DFT results

PBEsol predicts that the (100) facet of orthorhombic Si2CN4 in Aea2, #41 (11.0 Å thick) has an ionization energy of 6.63 eV.
PBEsol predicts that MgCd3O4 in P-43m has a highest Gamma-point phonon wavenumber of the calculated cell of 492.1 cm⁻¹ and a ΔH_mix relative to CdO (F-43m) and MgO (F-43m) of 0.190 meV atom⁻¹.